{"compound": "BaAu4Bi", "space_group": "F-43m, cubic", "system": "substitutional Pt impurity at the Au site (Pt_{Au}), 1 out of 16", "method": "HSE06", "substitution energy E_sub [eV]": 0.01}
{"compound": "manganese(II) sulfide (MnS)", "space_group": "Cmc21, orthorhombic", "system": "substitutional N impurity at the S site (N_{S}), 1 out of 16", "method": "optPBE-vdW", "net spin magnetic moment per cell [Bohr magnetons]": 1, "largest local spin magnetic moment μ_spin [Bohr magnetons]": 3.495}